Formula & Space group & Method & Spin-orbit-induced spin splitting in the valence band [meV] & Valence-band linear Rashba/Dresselhaus spin-splitting coefficient [eV Å] & Magnitude of the conduction-band spin splitting [meV] & Conduction-band spin-splitting constant α [eV Å] \\
\hline
Nb6ZrCl18 & #148 & r2SCAN + SOC & 0.00 & 0.00 & 0.00 & 0.00 \\